DFT results

NbO5V in Cm, #8 (under an applied pressure of 12 GPa) was studied in PBE, where its computed band-gap energy equals 1.54 eV.

Within GFN1-xTB (tight binding), C6Si5Sn in Cm, #8 (-1.2% biaxial strain parallel to (001)) is found to have a mh* (harmonic average over directions) of 0.908 m0, an energy relative to the unstrained structure of 3.827 meV per atom and an average in-plane normal stress (+ tensile, − compressive) of -4.428 GPa.

Within MS2, Zr2NTe in P4/mmm (remark: doubtful: it includes the strain energy of another functional's geometry) is found to have a formation energy from the elements of -0.16 eV per atom.

Within PBEsol, CMo in P63/mmc, #194 (same cell size and shape as MoN) is found to have a density of states N(E) averaged over approximately EF ± 0.2 eV of 0.343 states/eV per atom and an average Fermi velocity of 4.408 10⁵ m/s.